N5Nb2Ta2V (space group P3m1, trigonal); WC; calculated energy gap: 0.00 eV
Ba2FeO3 (space group Immm, orthorhombic); PET-OMat-S (machine-learned potential); wavenumber of the lowest-lying optical phonon at the Brillouin zone centre (negative if imaginary): 86.74 1/cm
Pt3SSe3Te2 (space group P3m1, trigonal); LDA (remark: doubtful: it relaxed to a cell whose proportions differ from the given one's by over 8%); DOS near EF (about ±0.2 eV): 0.377 states/eV per atom
C3Hf3Mo2Ti (space group P3m1, trigonal), on the lattice of TiNb3Mo2C3; revTPSS; DOS near EF (about ±0.2 eV): 0.948 states/eV per atom
AlCuInLiS2Te2 (space group P1, triclinic); r2SCAN+SOC; calculated energy gap: 1.53 eV
Zr6AlC (space group R-3); mBEEF; DOS near EF (about ±0.2 eV): 0.967 states/eV per atom
Pd3WSe5 (space group R3); PBEsol; V/N: 18.3 Å³/atom
GaHfMgZn (space group Pmmm, orthorhombic), +0.75% biaxial strain in the (010) plane; r2SCAN+SOC; V/N: 17.5 Å³/atom
CsKSe (space group P4/nmm, tetragonal); PBEsol; V/N: 38.1 Å³/atom
chalcopyrite AgAlSe2, +2% uniaxial strain along [100], other dimensions held; r2SCAN; εs: 8.7
h-BN (space group P63/mmc, hexagonal); rVV10; wavenumber of the lowest-lying optical phonon at the Brillouin zone centre (negative if imaginary): 46.85 1/cm; isotropic average of the lattice thermal conductivity tensor at 300 K: 226.7 W/m-K; phonon thermal conductivity κph in the plane normal to c at 300 K: 336.8 W/m-K; lattice contribution to the c-axis thermal conductivity at 300 K: 6.412 W/m-K; isotropic average of the lattice thermal conductivity tensor at 300 K in the absence of isotopic disorder: 277.1 W/m-K; vs experiment: thermal conductivity = 60 W/(m K) (hexagonal, ceramic), thermal conductivity = 400 W/(m K) (hexagonal, in the basal plane, 298 K, bulk, approximate), thermal conductivity = 3 W/(m K) (hexagonal, along c, approximate value)
AlCu4Ta (space group F-43m, cubic); HISS; DOS near EF (about ±0.2 eV): 0.657 states/eV per atom